Calculated properties

At the transition-state theory on HSE06-D3(BJ)//r2SCAN+rVV10 level, the etch step (*O)3Si(OH) + HCl(g) → (*O)3SiCl + H2O(g) (HCl replacing OH) on a-SiO2 surface, OH coverage 4.1 nm⁻² (at a site where one Si atom starts bonded to O at 1.60, O at 1.63, O at 1.64, O at 1.64 Å, 1.45 nm² cell) (remark: r2SCAN+rVV10 missed its lab check on barriers; one patch of a glass that a learned potential made; one site of one small amorphous model; the surface is metastable, as it has a lower form) shows a base-10 logarithm of the forward rate per unoccupied site in s⁻¹, from the gas at 1 Torr, 25 °C of -12.1, a base-10 logarithm of the forward rate per unoccupied site in s⁻¹, from the gas at 1 Torr, 250 °C of -6.0, a base-10 logarithm of the forward rate per unoccupied site in s⁻¹, from the gas at 1 Torr, 600 °C of -2.7, a log10(k/s⁻¹) from the adsorbed state at 25 °C of -7.7, a log10(k/s⁻¹) from the adsorbed state at 250 °C of 0.7 and a log10(k/s⁻¹) from the adsorbed state at 600 °C of 5.2.
According to transition-state theory on rev-vdW-DF2//r2SCAN+rVV10, the etch step (*Si)2(*SiH)SiH + MeOH(g) → (*Si)2(*SiH)Si(OCH3) + H2(g) (MeOH replacing H) on Si(100)-(2×1), with one H on each dimer atom (1.18 nm² cell) (remark: r2SCAN+rVV10 missed its lab check on barriers) has a base-10 logarithm of the forward rate per unoccupied site in s⁻¹, from the gas at 1 Torr, 25 °C of -16.6, a base-10 logarithm of the forward rate per unoccupied site in s⁻¹, from the gas at 1 Torr, 250 °C of -8.8, a base-10 logarithm of the forward rate per unoccupied site in s⁻¹, from the gas at 1 Torr, 600 °C of -4.5, a log10(k/s⁻¹) from the adsorbed state at 25 °C of -10.0, a log10(k/s⁻¹) from the adsorbed state at 250 °C of -0.8 and a log10(k/s⁻¹) from the adsorbed state at 600 °C of 4.1.